rev-vdW-DF2 run on elementary step TiF4* + SiI3* → TiF3* + SiFI3* on Si/Ti-terminated Ti5Si3(0001) (remark: the program warned about an electronic state) finished: transition-state Ti–F bond length for the bond being broken = 2.53 Å, dTS(F-Si), forming bond = 2.06 Å, magnitude of the imaginary frequency at the transition state in the rigid-slab approximation = 149 1/cm, net Bader charge of the adsorbate at the transition state = -1.40 e, ZPE correction to Ea,fwd = -0.03 eV